Calculated properties

At the HSE06 level, stannite Cu2HgGeS4 (I-42m) (-2.25% uniaxial strain along [110], other dimensions held) shows a theoretical smallest direct gap of 1.262 eV, an energy relative to the unstrained cell of 4.131 meV/atom and a uniaxial stress, positive in tension of -2.943 GPa. Measurements on unstrained Cu2HgGeS4 (high-temperature orthorhombic, Pmn21) find a band gap of 1.6 eV.
At the r2SCAN+D3(BJ) level, Sn2TaSe4Te2 (C2/m) ((001) plane strained biaxially by -1%) shows a density of states within about 0.2 eV of the Fermi level of 0.317 states/eV per atom.
At the PBEsol level, Mo3P (Pm-3n) (on the lattice of V3P) shows an electron-phonon coupling constant λ of 0.549 and an electrons' mean free path at 300 K of 7.109 nm.
At the r2SCAN level, Y2CuNi (P4/mmm) shows a density of 6.243 g/cm³, a mean distance to the nearest neighbour of 2.946 Å, a lattice constant a of 3.413 Å, a lattice constant c of 6.853 Å and a mean distance from the Cu site to its 8 nearest neighbours of 2.988 Å.
At the AM05 level, cubic AlN (F-43m) (+1.2% [001]/[110] shear strain) shows a lowest optical phonon at the zone centre (negative if imaginary) of 647.4 cm⁻¹.
At the PBEsol level, Ba2PtO4 (Pbam) (remark: doubtful) shows a mean electron effective mass of 6.64 electron masses.
At the LDA level, Cu2CdSnSeTe3 (Cm) (+3% [010] uniaxial strain, lateral dimensions fixed) shows a density of states within about 0.2 eV of the Fermi level of 0.056 states/eV per atom, an energy relative to the unstrained cell of 6.949 meV/atom and a uniaxial stress, positive in tension of 2.633 GPa.
According to GW (G0W0@r2SCAN), LiCaCO3F (P-6m2) has a theoretical band gap of 6.79 eV.
At the r2SCAN level, TiVNb2O8 (Immm) shows a formation energy of -2.93 eV per atom.
At the EAM (force field) level, TiAl7 (Fm-3m) shows a bulk modulus of 63 GPa.
According to PET-MAD-S 1.6 (machine-learned potential), Na2InGaS4 (I-42m) has a lowest optical phonon at the zone centre (negative if imaginary) of 72.93 cm⁻¹.
At the HSE06 level, Y2AlInO6 (Cm) ((100) plane strained biaxially by -3%) shows a theoretical band gap of 4.57 eV.
According to TM, WPt (Pmma) has a formation energy of -0.22 eV per atom.
At the PBEsol level, MgAsSe2Br (C2/m) shows an elastic Debye temperature of 232.1 K.
According to SevenNet-0 (machine-learned potential), SrCu2 (P6/mmm) (at the lattice parameters of SrZn2) has a lowest optical phonon at the zone centre (negative if imaginary) of 69.40 cm⁻¹.
At the r2SCAN level, InAl3N3As (R3m) (under biaxial strain of +1.5% in the (0001) plane, other dimensions fixed) (remark: doubtful: the k-mesh, or the interpolation on it, may be too coarse; without LO-TO splitting) shows a highest zone-center phonon frequency of 710 cm⁻¹.